r2SCAN+rVV10 predicts that H-passivated Si(110) slab, one H per top Si atom, with 1.6 H per square nanometre adsorbed on it (1.25 nm² cell) (remark: a rebuilt layer, which a real surface needn't reach; from a provisional projection) has a mean ICOHP for H-Si pairs where the added H binds to 1 Si of -6.12 eV and an ICOBI bond index of the H–Si bonds, averaged over added H with Si coordination number 1 of 0.92.